Calculated properties

Compound, Symmetry, Method, Magnetic moment [μB/atom]
Ca₈Cr₃RhV₄O₂₄, P-1, r²SCAN+U, 0.00
AlTeBr, Pbca, HSE06+D3, 0.00
PbRh2O4, P21/m, r²SCAN, 0.00
Sr₃LaGe₄O₁₂, Im-3m, r²SCAN+rVV10, 0.00
Cu₂ZnAl, P3m1, GGA-PBEsol, 0.00
Hf₂TaCo₂₀B₆, Fm-3m, r²SCAN, 0.85
FeCoSi2, P21/m, r²SCAN, 0.00
CsGaSO₃Cl₃F, P1, r²SCAN+rVV10, 0.00